First-principles data

rev-vdW-DF2 predicts that the band of the bend of OH bonded to Si (mixed with the Si-O stretch of OH bonded to Si; 3 modes per cell) at the reacting site after the step O-H* + MoCl5 → O-MoCl4* + HCl on (101)-oriented alpha-cristobalite SiO$_{2}$ with 4.9 Q3 Si-OH surface sites per nm² (1.6 nm² cell) (remark: not checked against measurements; the product may have lower forms) has an infrared intensity (per cell, field normal to the surface) of 67 km/mol.